Calculated properties

When the reaction O-H* + AlEt3 → O-AlEt2* + C2H6 (AlEt3 = triethylaluminium) on methylated a-SiO2 representing SiOCH, with surface densities of 2.8 nm⁻² for Si-CH3 and 1.4 nm⁻² for OH (10 Pa gas pressure, 1.45 nm² cell) is calculated with transition-state theory on optB88-vdW//r2SCAN+rVV10 (remark: r2SCAN+rVV10 missed its lab check on sticking probabilities; one patch of a glass that a learned potential made; the slab may have a lower form), the activation energy for reaction out of the adsorbed state from the Arrhenius equation at 250 °C is 0.22 eV, the base-10 logarithm of the unimolecular rate constant from the adsorbed state in s⁻¹ at 250 °C is 11.1, the log10(k_rev/s⁻¹) at 250 °C is -4.6 and the base-10 logarithm of the reactive sticking coefficient, 250 °C is 0.0.
When an O atom (bonded to 2 In and 2 Zn; 3.35 Å from the defect) at interstitial H (charge -1; as a hydroxyl; nearest metals Zn at 2.3 Å, Zn at 2.4 Å, In at 2.5 Å, In at 2.7 Å and In at 3.3 Å) in a-In–Ga–Zn–O with cation ratio In:Ga:Zn = 2:1:2 is calculated with r²SCAN (remark: not checked against measurements; a learned potential made the glass; metals trap two of the electrons, and in HSE06 such forms are almost never as stable as charge +1; includes a lasting rearrangement of the glass; without the cell's charged background, about 0.2 eV higher per unit of positive charge; with the core hole its sign may differ), the initial-state O 1s core-level shift (CLS) from the mean O binding energy in the defect-free film is 0.21 eV and the O 1s BE shift (initial state only, same atom, defective minus pristine) is 0.07 eV.
When a Mn_Ga center in wurtzite gallium nitride (charge state 0, 4 unpaired spins) is calculated with PBEsol (remark: from a small supercell, whose images affect the defect strongly; sensitive to a small gap between the defect's levels), the Mn self-force constant along the softest principal axis is 9.5 eV/Å², the intermediate principal on-site spring constant k_mid of manganese is 16.0 eV/Å² and the Mn self-force constant along the stiffest principal axis is 16.6 eV/Å².
When an isolated pair of neutral F and Ba atoms (lowest electronic state found, head-on collision, by centre-of-mass energy) is calculated with scalar-relativistic CCSD(T) (remark: not checked against measurements), the minimum interatomic separation R_min in a collision at 1 eV is 1.535 Å, the minimum interatomic separation R_min in a collision at 3 eV is 1.480 Å, the minimum interatomic separation R_min in a collision at 10 eV is 1.349 Å, the minimum interatomic separation R_min in a collision at 30 eV is 1.168 Å, the minimum interatomic separation R_min in a collision at 100 eV is 0.944 Å and the minimum interatomic separation R_min in a collision at 300 eV is 0.729 Å.
We ran rev-vdW-DF2//r2SCAN+rVV10 on the etch step (*Ge)2(*GeH)GeH + HCl(g) → (*Ge)2(*GeH)GeCl + H2(g) (HCl replacing H) on H/Ge(100)-(2×1) with H-Ge-Ge-H dimers (A_cell = 1.28 nm²) (remark: not checked against measurements) and found that its E_ads of the reactant (negative if bound) is -0.21 eV, its net energy change from isolated reactants to isolated products is -0.74 eV, its reaction energy from separated reactants to adsorbed products is -0.80 eV and its E_des of the gaseous product is 0.06 eV.
When the reaction Ru(CO)* + CO(g) → Ru(CO)2* at the added Ru atom (originally bonded to 3 Ru) on adatom on Ru(0001) (1.57 nm² slab cell) is calculated with RPBE//r2SCAN+rVV10 (remark: not checked against measurements; a state may be metastable; its electronic state is in doubt), the reaction energy for uptake of the ligand is -1.58 eV.
We ran RPBE//rev-vdW-DF2 on the reaction AlH3I* → AlH2I* + H* on Al-terminated θ-CuAl2(001) (remark: this method puts whole depositions too far uphill) and found that its reaction energy at infinite separation of the adsorbed species is 0.27 eV.
We ran r2SCAN+rVV10 on an inhibitor layer of 1,2,4-triazole (bound by triazole → C2H2N3* + ½ H2) on clean (111) surface of copper (1.48 nm² supercell, coverage of 0.7 molecules/nm²) and found that its E_vac − EF is 5.08 eV.
When the gas-phase dissociative electron attachment e⁻ + CpH → Cp⁻ + H (parent molecule: cyclopentadiene) is calculated with CCSD(T)//ωB97X-D3(BJ) (remark: not checked against measurements), the Eth (thermochemical, 0 K) is 1.67 eV.
We ran r2SCAN+rVV10 on the removal of one surface atom as SiF(g) on initially bare Si0.5Ge0.5(100), with buckled dimers (p(2×2)), after adsorbing 1.6 HF per nm² (1.23 nm² slab cell) (remark: not checked against measurements; an upper bound; one random arrangement of the alloy) and found that its removal energy at the easiest site found, with any ligands taken from the surface is 4.87 eV.
When gaseous Hf(iPr)Cl3 (name: trichloro(isopropyl)hafnium) is calculated with ωB97X-D3(BJ), the center-to-ligand Hf-C separation is 2.169 Å, the center-to-ligand Hf-Cl separation is 2.334 Å, the carbon–hafnium–chlorine angle is 105 degrees, the narrowest Cl–Hf–Cl angle is 113 degrees and the maximum bond angle θ(Cl-Hf-Cl) is 114 degrees.
We ran PBEsol on r2SCAN geometries on an extra Ir atom in organosilicate glass (SiCOH) with two methyl groups to three Si (charge 0, mean over cells) (remark: not checked against measurements; the glass is a bond-switching model; a saddle is unconfirmed; a lower path may be missing) and found that its ΔE‡ for 10 Å migration from the lowest-energy site is 2.40 eV.
We ran ωB97X-D3(BJ) on gaseous TaCl4(OSiMe3)⁺ (doublet, in loosely held pieces, cation of: tetrachloro(trimethylsiloxo)tantalum) and found that its minimum Ta-Cl distance is 2.227 Å and its internuclear separation R(Ta–O) is 1.847 Å.
We ran B2GP-PLYP-D3(BJ)//ωB97X-D3(BJ) on the electron-induced dipolar dissociation of gaseous SF6 into F⁻ and SF5⁺ (remark: not checked against measurements) and found that its Eth (thermochemical, 0 K) is 10.58 eV.
We ran CCSD(T)//ωB97X-D3(BJ) on the gas-phase dissociative electron attachment e⁻ + SH(OEt) → SH⁻ + OEt (remark: not checked against measurements; a structure keeps a stray imaginary mode) and found that its Eth (thermochemical, 0 K) is 0.30 eV.
When the gas-phase ion-pair formation e⁻ + InH2(SiMe3) → InH(SiMe3)⁺ + H⁻ + e⁻ is calculated with r2SCAN-D4//ωB97X-D3(BJ) (remark: not checked against measurements), the Eth (thermochemical, 0 K) is 7.93 eV.
We ran r2SCAN-D4//ωB97X-D3(BJ) on the gas-phase dissociative electron attachment e⁻ + LaH(OMe)2 → La(OMe)2⁻ + H (remark: not checked against measurements) and found that its Eth (thermochemical, 0 K) is 2.22 eV.
We ran RPBE on r2SCAN+rVV10 geometries on a single Hf atom on freestanding graphene containing a 21.8° tilt grain boundary composed of 5-7 rings (remark: not checked against measurements; assumes that the spin changes freely) and found that its energy barrier for passing through the monolayer from the landing site is 3.82 eV.
We ran one-shot HSE06 on r2SCAN+rVV10 orbitals and geometries on a Pbcn Hf0.5Zr0.5O2 (010) slab in vacuum (4 cation layers) (hkl relative to a 4.9 Å × 5.7 Å × 5.2 Å cell, alternating Hf and Zr cation planes, unpassivated) (remark: not checked against measurements) and found that its surface energy γ (mean of both faces) is 1.30 J/m², its energy above the bulk monoclinic (P21/c) polymorph is 604.3 meV per cation and its energy of the uncleaved crystal above the bulk monoclinic phase (space group P21/c) is 82.2 meV per cation.
When a cell of 16 MgO formula units in the NaCl structure with 4 Sr substituting for Mg (one SQS supercell relaxed to zero stress, P1 symmetry, pseudocubic a ≤ b ≤ c) is calculated with PBEsol on r2SCAN+rVV10 geometries (remark: not checked against measurements), the average oxygen Born charge along a is -2.14 e, the average O Born charge Z* parallel to b is -2.14 e and the mean oxygen Born dynamical charge along c is -2.18 e.
When a Si atom (bonded to H and N, and to 2 Ni of the surface) of intact adsorbed SiH3(NMe2) on NiAl(110) (clean surface) (coverage = 1.08/nm2) is calculated with PBEsol ΔSCF on r2SCAN+rVV10 geometries (remark: its lab check passed, but had no case like this), the binding energy Eb of the silicon 2p3/2 level with respect to the Fermi energy after calibration to one experimental line is 100.69 eV.
We ran r2SCAN on HSE06 geometries on a v_Hf center in o-hafnium oxide [Pca2_1] (charge -3, spin 1/2, about C1 symmetry, nucleus: Hf with 7 O at 2.02 to 2.24 Å, 2.11 Å from the atom with the most spin) (remark: this charge is never the stable one; the electron may be partly the host's own; the isotropic part lacks core polarization) and found that its isotropic hyperfine coupling constant of ¹⁷⁷Hf is -19.8 MHz and its axial hyperfine constant b of hafnium-177 with A∥ = a + 2b is 1.10 MHz.
When Si(111)-H surface (one H on each top Si atom) at an adsorbed HCl coverage of 3.5 per nm² (1.15 nm² slab cell) is calculated with rev-vdW-DF2//r2SCAN+rVV10 (remark: a rebuilt layer, which a real surface needn't reach; r2SCAN+rVV10 missed its lab check on level shifts), the change in the vacuum level from the unmodified surface, with potentials aligned deep in the slab is 0.43 eV.
We ran scalar-relativistic r2SCAN on an isolated system of one neutral arsenic atom and one neutral platinum atom (ΔE = E_pair − ΣE_atom, lowest electronic state identified) (remark: not checked against measurements) and found that its pair potential V(r) at r = 0.35 Å is 8836.1 eV, its pair potential V(r) at r = 0.4 Å is 6057.3 eV, its pair potential V(r) at r = 0.45 Å is 4276.6 eV, its pair potential V(r) at r = 0.5 Å is 3058.4 eV, its pair potential V(r) at r = 0.6 Å is 1599.8 eV and its pair potential V(r) at r = 0.7 Å is 895.1 eV.
When beryllium- and hafnium-codoped wurtzite AlN, with 4.17% and 4.17% of cation sites occupied, respectively (stress-free, Al44Be2Hf2N48 SQS supercell, one configuration, monodomain) is calculated with r²SCAN (remark: not checked against measurements), the stiffness matrix element C11 is 387 GPa, the stiffness matrix element C12 is 137 GPa, the stiffness matrix element C13 is 111 GPa, the stiffness matrix element C33 is 354 GPa and the stiffness matrix element C44 is 118 GPa.
We ran r2SCAN + Boltzmann transport with a constant mean free path on Mg5Tl2 [Ibam] (r2SCAN structure, axes c < a < b) (remark: not checked against measurements) and found that its transverse Lorentz-force magnetoresistance Δρ/ρ (mean over three axes, B × MFP = 100 T nm) is 4.8 %, its transverse Lorentz-force magnetoresistance Δρ/ρ (mean over three axes, B × MFP = 1000 T nm) is 78 %, its longitudinal orbital magnetoresistance Δρ/ρ at Bℓ = 100 T nm, averaged over three axes is 2.5 % and its longitudinal orbital magnetoresistance Δρ/ρ at Bℓ = 1000 T nm, averaged over three axes is 30 %.
We ran a collision-limit estimate on r2SCAN-D4//PBE0-D3(BJ) on the gas-phase reaction Ti(NMe2)2(OH)2 → Ti(NMe2)2(OH) + OH (remark: not checked against measurements) and found that its log₁₀ of the upper-bound high-pressure-limit rate coefficient in s⁻¹ at 200 °C is -34.2, its log₁₀ of the upper-bound high-pressure-limit rate coefficient in s⁻¹ at 300 °C is -25.1 and its log₁₀ of the upper-bound high-pressure-limit rate coefficient in s⁻¹ at 400 °C is -18.7.
We ran r2SCAN+rVV10 on a shorted capacitor of polar (Pca21) Hf0.5Zr0.5O2 (001) between Ta(001) electrodes (8 cation planes thick, ordered alloy, bcc Ta strained to fit the film, abrupt single-domain model, polarization counted from cubic fluorite) (remark: not checked against measurements) and found that its out-of-plane electric field Ez inside the film (negative if antiparallel to P) is -2.0 MV/cm.
We ran r2SCAN+rVV10 on Au3 cluster on Co(0001) (unreacted adsorbed state) (remark: this method missed its lab check) and found that its energy of the heaped or upright form less the flat-lying form is 1.17 eV.
When polar orthorhombic (Pca21) ZrO2 with Be on 3.12% of the cation sites and compensating vacancies on 1.56% of the O sites ((001) film at +2% biaxial strain, one quasi-random Zr31BeO63 cell, single domain, axis 1 the long one and 3 along the polarization as counted from fluorite) is calculated with r²SCAN (remark: not checked against measurements), the stiffness matrix element C44 is 72 GPa, the stiffness matrix element C55 is 37 GPa and the stiffness matrix element C66 is 77 GPa.
We ran rev-vdW-DF2 on cyclo[CH2CH2CH2CH2CH] adsorbed on Co/Si-terminated CoSi(100) (remark: this method missed its lab check) and found that its reaction energy of formation from gaseous CH4 and gaseous H2 is 3.18 eV.
When Ta-doped 2H-MoSe2 (P63/mmc, 12.5% of Mo sites substituted, 2.0×10²¹ cm⁻³) (bulk layered material, ordered neutral dopants, lattice constants fixed at pristine r2SCAN+rVV10 values, SOC neglected) is calculated with HSE06 on r2SCAN+rVV10 geometries (remark: not checked against measurements), the total magnetization per dopant atom is 0.33 μB, the site-projected magnetic moment of Ta is 0.05 μB and the spin magnetic moment on the atoms coordinating Ta is 0.01 μB.